DFT results

With DD-r2SCANH, we obtain for 2H-tungsten disulfide in P6_3/mmc ([1-100] axis strained by +2%, remaining dimensions unchanged) a calculated band gap of 1.46 eV. In the lab, unstrained WS2 (P63/mmc) shows a band gap of 1.4 eV (bulk, indirect).
With r2SCAN meta-GGA, we obtain for Sr2CN2F2 in P-3m1 (+1% [1-100] uniaxial strain) a calculated smallest direct gap of 4.083 eV.
Calculations on beryllium sulfide (BeS) in P4_2/mnm (biaxial ε_∥ = +4.5%, (001) plane) with r2SCAN meta-GGA yield an energy relative to the unstrained cell of 32.02 meV/atom and a mean in-plane stress, positive in tension of 7.294 GPa.
With r2SCAN meta-GGA, we obtain for the Zr-Au compound Zr7Au in P4/mmm (in the Nb7Au lattice) a calculated band gap of 0.00 eV.
With SOGGA, we obtain for Al2TeSe4 in I4/m (remark: doubtful: the k-points may have missed a band edge, or a crossing of bands) a mean electron mass of 0.79 electron masses.
With MS-PBEl, we obtain for the W-Rh compound WRh2 in Immm an energy of formation of -0.20 eV per atom.
Calculations on aluminum carbide (Al2C) in P-3m1 with DFT-LDA yield a volume of 13.6 Å³ per atom.
With N12, we obtain for Al2CoRh3Ni2 in Fmmm (remark: doubtful: the cell and its end members may not have kept one structure) an energy of mixing from AlCo2Ni and AlRh2Ni in the P4/mmm structure of 17.57 meV/atom.
With PET-OMAD-S (machine-learned potential), we obtain for rubidium cadmium phosphide (RbCdP) in P6_3/mmc an elastic constant C44 of 13.54 GPa, a Poisson's ratio (Hill average) of 0.230, a longitudinal speed of sound in a polycrystal of 3.654 km/s, a transverse speed of sound in a polycrystal of 2.164 km/s and an elastic Debye temperature of 231.2 K.
Calculations on Mg6TiO8 in Fm-3m with rigid-ion Morse (force field) (remark: without LO-TO splitting) yield a top optical phonon of 781 cm⁻¹.
Calculations on inverse perovskite PbSr3O with GGA-PBEsol yield an energy of formation of -1.53 eV per atom.
With HSE06 hybrid DFT, we obtain for ScNi4Cu in F-43m an energy of formation of -0.23 eV per atom.
Calculations on Sc5In3N8 in Pmmm with OFR2 yield an energy of formation of -1.31 eV per atom.
Calculations on the Ca-Ag compound Ca3Ag2 in Immm with HSE06 hybrid DFT yield a lowest optical phonon at the zone centre (negative if imaginary) of 50.94 cm⁻¹.
With GLLB-SC, we obtain for Ga4SiGeTe2 in I-4 a hole mass (harmonic mean over directions) of 0.136 m_e.
With r2SCAN meta-GGA, we obtain for thallium indium disulfide (TlInS2) in R3m a lattice constant a of 3.857 Å, a lattice constant c of 22.58 Å, a density of 6.566 g/cm³ and a mean distance to the nearest neighbour of 2.779 Å.
Calculations on 3C-silver (biaxial ε_∥ = -1.5%, (111) plane) with GGA-PBEsol (remark: doubtful) yield an energy relative to the unstrained cell of 5.006 meV/atom.
With r2SCAN meta-GGA, we obtain for ZnSc2GeN4 in I-4 (biaxial ε_∥ = +0.8%, (110) plane) (remark: without LO-TO splitting) a top optical phonon of 693 cm⁻¹.
With GGA-PBEsol, we obtain for Hf5Cr in Cmmm a density of states within about 0.2 eV of the Fermi level of 1.167 states/eV per atom, a shear modulus (Hill average) of 52.56 GPa, a Young's modulus (Hill average) of 137.8 GPa, a Poisson's ratio (Hill average) of 0.310, a longitudinal speed of sound in a polycrystal of 3.798 km/s and a transverse speed of sound in a polycrystal of 1.992 km/s.
With rVV10, we obtain for Zr3S4Te2 in P-3m1 (at 1.5 GPa) a lowest optical phonon at the zone centre (negative if imaginary) of 23.81 cm⁻¹.
Calculations on magnesium hafnium nitride (MgHfN2) in R-3m (-0.5% [0001] uniaxial strain) with DD-PBE0 yield a calculated smallest direct gap of 3.292 eV.
With r2SCAN meta-GGA, we obtain for the Ta-Nb-Pt compound TaNbPt2 in C2/m a volume of 16.2 Å³ per atom.
Calculations on Ga2In3P2Sb3 in C2 (biaxial ε_∥ = +1.6%, (010) plane) with MACE-MPA-0 (machine-learned potential) yield a volume of 29.7 Å³ per atom.
With GGA-PBEsol, we obtain for Ga2AlBN4 in P-42m (+2.25% shear strain between [100] and [001]) an energy relative to the unstrained cell of 2.827 meV/atom and a shear stress of 4.207 GPa.
With vdW-DF2, we obtain for Ga4SiGeS2 in I-4 an energy of formation of -0.39 eV per atom.
With GGA-PBEsol, we obtain for hexagonal perovskite Ta4Ba5O15 ((0001) in-plane biaxial strain of +3%, no out-of-plane cell relaxation) a calculated band gap of 2.99 eV. In experiments on Ta4Ba5O15 (P-3m1), the band gap is 4.06 eV (undoped).
Calculations on neodymium gold zinc silicide (Nd2AuZnSi2) in P-6m2 with WC yield a density of states within about 0.2 eV of the Fermi level of 1.561 states/eV per atom, a spin polarisation near the Fermi level of 87.28 % and a largest spin moment on one atom of 3.608 μB.
Calculations on Al4PN3 in P-43m with GGA-PBEsol yield an energy of formation of -0.96 eV per atom.
Calculations on the Sc-Ni-Cu-Zn compound ScNiCuZn in F-43m with DFT-LDA yield a volume of 13.1 Å³ per atom.
With r2SCAN meta-GGA, we obtain for Au3Li3HF5 in Cm an energy of formation of -1.76 eV per atom.
Calculations on tin molybdenum sulfide (SnMoS4) in Amm2 with PBEsol+DMFT yield a largest lasting moment of a d shell in the paramagnet of 0.238 μB, a largest instantaneous moment of a d shell of 1.777 μB and a mass enhancement of the quasiparticles of 1.185.
Calculations on lithium thallium gallium telluride (Li2TlGaTe4) in I-4 ([001] axis strained by +2%, remaining dimensions unchanged) with r2SCAN meta-GGA yield a calculated smallest direct gap of 1.332 eV.